r2SCAN+rVV10 predicts that W3MoSe8 (P-6m2) has a density ρ of 8.57 g/cm^3, a ΔE vs. competing phases of 1 meV atom⁻¹ and a cohesive energy (E_coh) of 5.05 eV per atom.

r2SCAN gives Mg₄ZrTi₅O₁₆(112̄) surface (Cm) a γ_surf of 1.16 J/m².

r2SCAN gives orthorhombic LaYO3 (Pnma) a density ρ of 6.00 g/cm^3, a ΔE vs. competing phases of 16 meV atom⁻¹ and a cohesive energy (E_coh) of 7.08 eV per atom.

r2SCAN+rVV10 predicts that cubic Laves phase lanthanum dialuminide(100) surface has a γ_surf of 1.41 J/m².